Computed values

crystal  case  functional  remark  Al segregation energy ΔE_seg (mid-film reference, negative when energetically preferred) [eV per Al]
unsupported (-111) nanosheet comprising 6 cationic layers of m-ZrO2 (P21/c)  without passivation, 1 Al and 1 F on Zr and O sites respectively, in a 44 Å² cell, dopants in the subsurface cation layer  r2SCAN+rVV10  this method missed its lab check  -0.236